Crystal, Symmetry, Case, Functional, Remark, Result
vysotskite (PdS), P4₂/m, -, rev-vdW-DF2, -, calculated gap between filled and empty levels 0.000 eV
Al₃As₂InP₂, R3m, -, GGA-PBEsol, -, formation energy -0.41 eV/atom
Ba₂O₇PV, Cm, -, DD-r²SCANH, -, calculated widest gap near the Fermi level 6.940 eV; calculated gap between filled and empty levels 6.940 eV
pyrochlore-type In₂O₇Si₂, -, "Zn-on-In substitution, 1 in 8", DD-RSH-CAM, -, calculated gap between filled and empty levels 0.000 eV; net spin moment of the cell 1 μB; largest spin moment on one atom 0.208 μB
Ta2Co, I4/mcm, "Ir substituting for Co, 1 in 8", DFT-LDA, doubtful: it includes the strain energy of another functional's geometry, substitution energy -0.31 eV
Co₃FeGe, Cmcm, -, GGA-PBEsol, -, magnetic moment 1.27 μB/atom
TiAl3N4, I4/mmm, "(100) surface, 8.2 Å film", GGA-PBEsol, -, density of states within about 0.2 eV of the Fermi level 0.286 states/eV per atom
Mg2Y3Au2AgIn, Cm, "Cu substituting for Au, 1 in 6", r2SCAN meta-GGA, -, lattice constant a 7.665 Å; lattice constant b 13.14 Å; lattice constant c 4.058 Å; mean distance from the doped site to its 9 nearest neighbours 2.993 Å; change in volume per atom -0.594 %
BiMn₂Pd₁₂Sb, I4/mmm, -, TASK, -, density of states within about 0.4 eV of the Fermi level 0.563 states/eV per atom; spin polarisation near the Fermi level -3.61 %; largest spin moment on one atom 4.360 μB
CaSr₈, I4/mmm, "(100) facet, 12.4 Å film", HSE06 hybrid DFT, doubtful, density of states within about 0.2 eV of the Fermi level 1.209 states/eV per atom
Mo₅Pt₁₀Ta, Immm, -, r²SCAN+rVV10+SOC, doubtful: it includes the strain energy of another functional's geometry, formation energy -0.25 eV/atom
CaO₄Tl₂, Cmcm, "In-on-Tl substitution, 1 in 12", GW (G₀W₀@r²SCAN), -, calculated widest gap near the Fermi level 0.908 eV; calculated gap between filled and empty levels 0.908 eV